When NiRhF6 (R-3) (+2.4% (0001) biaxial strain, out-of-plane dimension fixed) is calculated with MS0, the largest on-site spin moment is 1.793 μB.

When Li2MnSnSe4 (I-4) is calculated with BLYP, the largest on-site spin moment is 4.197 μB.